ZrCl (R-3m) by optB88-vdW (remark: doubtful) -> average DOS within approximately ±0.2 eV of the Fermi level 0.207 states/eV per atom